DFT results

| Formula | Symmetry | Method | DOS near E_F (about ±0.4 eV) [states/eV per atom] |
|---|---|---|---|
| Ag3Cu5 | Cmmm | DFT-LDA | 0.295 |